Computed values

intermetallic MnFeCoPt (Amm2, no. 38) by PBE => net moment 2.20 μB per atom
Mn₂GeMoO₇ (Cm, no. 8), (001) plane strained biaxially by -2% by PBE+U => net moment 0.91 μB per atom
intermetallic NbWCo₄ (F4̄3m, no. 216) by PBE => net moment 0.12 μB per atom
MgV₆As₃P (P6̄m2, no. 187) by PBE => net moment 0.00 μB per atom
KMnPdF5 (Imma) by PBE+U => net moment 0.00 μB per atom
Ni3Fe (R-3m), +2% biaxial strain in the (0001) plane by PBEsol => net moment 1.09 μB per atom [experiment: unstrained Ni3Fe (Cu3Au type, Pm-3m): saturation moment per atom = 1.2 μB (ordered, approximate)]
lithium chromium sulfide (LiCrS₂) (C2/m, no. 12), (001) plane strained biaxially by -1.6% by PBEsol => net moment 0.00 μB per atom
Lu3MnO6 (Cmc21) by r2SCAN => net moment 0.00 μB per atom